DFT results

Within ωB97M-V//ωB97X-D3(BJ), an intermediate of the gas-phase ligand exchange Rh(Me-amd)(CO)2 + SiH3N(CH3)2 → Rh(N(CH3)2)(CO)2 + SiH3N(C(CH3)(NCH3))(CH3) (singlet, with both the old and the new bonds; Me-amd: N,N'-dimethylacetamidinate) (remark: not checked against measurements) is found to have an enthalpy relative to the separated reactants at 298 K of -13.3 kJ mol⁻¹.

the reactant complex of the gas-phase silylation Ni(acac)2 + SiH2Cl2 → Ni(SiHCl2)(acac) + Hacac (triplet; Hacac: acetylacetone (enol), acac: acetylacetonate) was studied in ωB97M-V//ωB97X-D3(BJ) (ωB97X-V for some structures) (remark: not checked against measurements; a ground state's spin is unsure), where its enthalpy relative to the separated reactants at 298 K equals -35.0 kJ mol⁻¹.

the reactant complex (RC) for ReF6 + HN(CH3)2 → Re(N(CH3)2)F5 + HF (protolysis, gas phase) (doublet) was studied in ωB97M-V//ωB97X-D3(BJ) (remark: not checked against measurements; strong spin-orbit coupling is left out), where its enthalpy relative to the separated reactants at 298 K equals -84.0 kJ mol⁻¹.

Within r²SCAN-D4//ωB97X-D3(BJ), the reactant adduct in the vapor-phase ligand-exchange step CoCl2 + SiH2Cl2 → CoHCl + SiHCl3 (quartet) (remark: not checked against measurements) is found to have an enthalpy relative to the separated reactants at 298 K of -36.6 kJ mol⁻¹.